Computed values

We ran r2SCAN on the (11-20) SnGe4S2Te3 surface (#160) (6.1-Å-thick slab) and found that its surface formation energy is 0.32 J/m².

When the (010) Ir5Ta surface (#65) (17.4-Å-thick slab) is calculated with vdW-DF2, the surface formation energy is 1.96 J/m².